DFT results

LuCu6O8 (lutetium copper oxide) [No. 225], Ag_Cu, 8.33% Ag-doped by r2SCAN-L => average DOS within approximately ±0.4 eV of the Fermi level 0.447 states/eV per atom
YNi4GaAl2 intermetallic [No. 166] by HSE06 hybrid DFT (remark: doubtful: it includes the strain energy of another functional's geometry) => formation enthalpy -0.56 eV per atom
MnCo4 intermetallic [No. 87], (100) face, 8.2 Å thick layer by HSE06 hybrid DFT => E_vac − EF 3.92 eV
VW2TaS8 [P3m1], neutral W vacancy (site 2 of 2), 36-atom cell by r2SCAN+D3(BJ) => average DOS within approximately ±0.4 eV of the Fermi level 0.251 states/eV per atom, electron spin polarization in an energy window around EF -21.11 %, highest spin moment of any atom 0.979 Bohr magnetons
BaMn2As2O [No. 123] by DFT-LDA => average DOS within approximately ±0.4 eV of the Fermi level 0.661 states/eV per atom, highest spin moment of any atom 3.006 Bohr magnetons
Pd2Ni6N (palladium nickel nitride), (111) slab, ca. 8 Å thick, in the ordered crystal's own setting, outermost Ni sites occupied by V by HSEsol (remark: doubtful: this k-mesh is coarse for a metal) => E_vac − EF 5.03 eV
Sn4Ge2S3Te3 [No. 6], Sn_Te⁰ (next to 6 Sn), 24 atoms/cell by r2SCAN meta-GGA => mean outward relaxation of the nearest neighbours around the defect -0.111 angstrom, largest displacement of a host atom 0.313 angstrom
Li3Ba2TaN4 (lithium barium tantalum nitride) [No. 15], (001) face, 19.2 Å thick layer by HSE06 hybrid DFT => surface energy 0.89 J m⁻²